Computed values

Calculations on Lu₃Ir₂Ge₃ (space group Cmcm) with DFT (r2SCAN) yield a ΔE_f of -0.98 eV atom⁻¹. With DFT (r2SCAN), we obtain for LiY₂Zn₂ (space group P4/mbm) a ΔE_f of -0.24 eV atom⁻¹. Calculations on PbHgI₄ (space group P1) with r2SCAN+rVV10 yield a ΔE_f of -0.51 eV atom⁻¹. Calculations on Be₄TlAs₃ (space group P4/mmm) with DFT (r2SCAN) yield a ΔE_f of -0.15 eV atom⁻¹.